compound  space group  case  method  work function [eV]
SrMgPdSi₂(100) slab  I4̄m2  4.2 Å slab  PBEsol  2.83